Calculated properties

Calculations on an O atom (neighbours Ga at 1.85 Å (which has 4 O), Ga at 1.89 Å (4 O), In at 2.15 Å (6 O); 2.51 Å from the defect) at an O vacancy (charge +2; the missing O was bonded to 2 Ga and 1 Zn; nearest metals Zn at 1.6 Å, Ga at 2.3 Å, Ga at 2.3 Å, Ga at 2.6 Å and Ga at 3.2 Å) in amorphous InGaZnO$_{4}$ with HSE06 ΔSCF on r2SCAN geometries (remark: not checked against measurements; a learned potential made the glass; without the cell's charged background, about 0.2 eV higher per unit of positive charge) yield a core-electron binding energy shift ΔCEBE of O 1s from the O mean in the defect-free film of 0.79 eV.